First-principles data

AgCuNiSn (Ama2), Pd substituting for Cu, 1 in 8 by PBEsol -> substitution energy -0.78 eV
MgO2 (Pa-3), Ag substituting for Mg, 1 in 16 by AM05 (remark: doubtful: it includes the strain energy of another functional's geometry) -> substitution energy 6.32 eV
tetragonal Bi1 Ga1 Pt5 (P4/mmm, #123), point defect Sn_Bi, 1 out of 4 by N12 -> density of states within about 0.4 eV of the Fermi level 0.413 states/eV per atom
(001)-oriented tetragonal Ge1 Ru1 Si1 surface (P4/nmm, #129), thickness t = 21.5 Å by r2SCAN -> work function 4.82 eV
(110)-oriented tetragonal C2 Cu1 Rb1 surface (P4/mmm, #123), thickness t = 12.6 Å by optB88-vdW -> electron affinity 2.61 eV
rhombohedral C3 Nb2 Ta1 Ti1 (R3m, #160) by optB88-vdW -> density of states within about 0.4 eV of the Fermi level 0.459 states/eV per atom
(100)-oriented orthorhombic Ac2 Cs1 F7 surface (Cmmm, #65), thickness t = 15.5 Å by HSE06 -> surface energy 0.33 J/m2
Cd3Zn2S2Se3 (R3m), (11-20) surface, 6.1 Å film by PBEsol -> electron affinity 4.02 eV
trigonal Ir1 La1 Sn1 (P31m, #157), point defect As_Sn, 1 out of 9 by r²SCAN+SOC -> density of states within about 0.4 eV of the Fermi level 0.506 states/eV per atom
TiCuSb (I4/mmm), (001) surface, 6.7 Å film by PBEsol -> density of states within about 0.2 eV of the Fermi level 0.892 states/eV per atom
Sc2BiSe (R-3m) by r2SCAN -> lattice constant a 4.025 Å, lattice constant c 20.14 Å
trigonal Al5 As2 Ga1 P4 (P3m1, #156), point defect Si_Ga, 1 out of 4 by r2SCAN -> lattice constant a 3.918 Å, lattice constant c 19.12 Å, mean distance from the doped site to its 4 nearest neighbours 2.359 Å, change in volume per atom -0.452 %